DFT results

Q: What does DFT-LDA give for 4 Zn_Ca in 16-formula-unit wurtzite CaO (one quasi-random cell, stress-free) (remark: not checked against measurements; the wurtzite cell's phonons weren't tested)?
A: The E − E_RS is 125.4 meV per formula unit.